| compound | symmetry | system | functional | typical Ta–Ta nearest-neighbor distance [Å] | typical separation of Ta from its nearest W neighbour [Å] | typical W–W nearest-neighbor distance [Å] |
|---|---|---|---|---|---|---|
| wolfram (W) | No. 229 | random distribution of Ta on the W sublattice, 6.0 per 100 lattice sites | PBEsol | 3.24 | 2.73 | 2.71 |